Simulation summary

According to WC, SrGaAlTe4 in P4/nbm has a calculated band gap of 0.67 eV.
According to DFT (PBEsol), HgZn5S3Se3 in P3m1 has an elastic constant C13 of 43.05 GPa, an elastic constant C33 of 123.9 GPa, an elastic constant C44 of 23.91 GPa, a Poisson's ratio (Hill average) of 0.322, a longitudinal speed of sound in a polycrystal of 4.359 km/s and a transverse speed of sound in a polycrystal of 2.234 km/s.
Measurements on unstrained BaO (NaCl type, Fm-3m) find a smallest direct gap of 3.98 eV (single crystal, 2 K, direct gap at X point). At the hybrid DFT (HSE06) level, rock-salt BaO in Fm-3m ((110) plane strained biaxially by +1%, remaining dimensions unchanged) shows a calculated smallest direct gap of 3.389 eV, an energy relative to the unstrained cell of 1.710 meV/atom and a mean in-plane stress, positive in tension of 1.196 GPa.
According to DFT (PBEsol), Ga4BAs5 in R3m (under uniaxial strain of +0.5% in the [11-20] direction) has a volume of 20.9 Å³ per atom.
According to DFT (PBEsol), Mg3GeN3 in R-3 (remark: without LO-TO splitting) has a highest zone-center phonon frequency of 735 cm⁻¹.
At the DFT (r2SCAN) level, Hg5Se4Te in R3m (under uniaxial strain of -2.4% in the [0001] direction) (remark: without LO-TO splitting) shows a highest zone-center phonon frequency of 175 cm⁻¹.
According to vdW-DF3-opt1, ScAgSi in P-6m2 has a volume of 17.1 Å³ per atom.
According to DFT (PBEsol), Rb4I3BrF4 in Amm2 has a hole mass (harmonic mean over directions) of 1.249 m_e, a shear modulus (Hill average) of 6.07 GPa, a Young's modulus (Hill average) of 16.50 GPa, a highest zone-centre vibration of the computed cell of 276.1 cm⁻¹, an energy of mixing from RbBrF and RbIF in the I4/mmm structure of -4.084 meV/atom and a Poisson's ratio (Hill average) of 0.359.
At the WC level, CaZn2Ga3 in P6/mmm shows a density of states within about 0.2 eV of the Fermi level of 0.377 states/eV per atom.
At the r2SCAN+rVV10 level, HfTi2Au2NiAl3 in Amm2 (on the lattice of HfTi2Rh2NiAl3) shows a density of states within about 0.2 eV of the Fermi level of 0.612 states/eV per atom.
According to DFT (r2SCAN), Mg2Si2AsP3 in C2 has a formation energy of -0.50 eV per atom.
According to HSEsol, NbNi2 in Fd-3m (remark: without LO-TO splitting) has a highest zone-center phonon frequency of 398 cm⁻¹.
According to BEEF-vdW, Ta2CoAl3 in R-3m (P = 2.5 GPa) has a density of states within about 0.2 eV of the Fermi level of 0.807 states/eV per atom.
At the DFT (PBEsol) level, Ag4CaP2 in R-3m shows an elastic constant C33 of 100.9 GPa, an elastic constant C44 of 25.83 GPa, a Poisson's ratio (Hill average) of 0.362, a longitudinal speed of sound in a polycrystal of 4.053 km/s, a transverse speed of sound in a polycrystal of 1.885 km/s and an elastic Debye temperature of 241.0 K.
According to DFT (PBEsol), Mn4STe3 in R3m (at the lattice parameters of Zn4STe3) has a density of states within about 0.2 eV of the Fermi level of 0.743 states/eV per atom, a spin polarisation near the Fermi level of -31.38 % and a largest spin moment on one atom of 4.166 μB.
According to DFT (PBEsol), BiTeF in P63mc (remark: without LO-TO splitting) has a highest zone-center phonon frequency of 212 cm⁻¹.
According to DFT (r2SCAN), La2GaSi in Pmc2_1 has a density of states within about 0.2 eV of the Fermi level of 0.901 states/eV per atom.
According to hybrid DFT (HSE06), In4TeN3 in Pm-3m has a calculated band gap of 0.00 eV.
At the MACE-MPA-0 (machine-learned potential) level, SrGe4O9 in C2 shows a bulk modulus of 116 GPa.
At the optB88-vdW level, Mg2Ta2Ti in I4/mmm shows a density of states within about 0.2 eV of the Fermi level of 0.957 states/eV per atom.
According to DFT (r2SCAN), GeSi3 in P-4m2 ((001) plane strained biaxially by +1.5%, remaining dimensions unchanged) has an energy relative to the unstrained cell of 5.906 meV/atom and a mean in-plane stress, positive in tension of 3.058 GPa.
According to DFT (r2SCAN), Mg2PbSiSb4 in I-4 ((001) plane strained biaxially by +1.6%, remaining dimensions unchanged) has a lowest optical phonon at the zone centre (negative if imaginary) of 46.34 cm⁻¹.
Experiment gives unstrained CdO (Fm-3m) an optical gap of 2.5 eV. According to r2SCAN+D3(BJ), CdO in Fm-3m (-2.4% uniaxial deformation along [001], cell otherwise fixed) (remark: doubtful: the gap is so narrow that the bands may be crossed or inverted) has a calculated band gap of 0.06 eV.
According to DFT (LDA), CeIrPt in Imma has a volume of 17.7 Å³ per atom.